r2SCAN meta-GGA predicts that B2 Fe1 Ru2 Zr1 [P-6m2] has a ΔH_f of 0.03 eV atom⁻¹.
r2SCAN meta-GGA gives N6 Si1 W3 [P2_1] a ΔH_f of -0.69 eV atom⁻¹.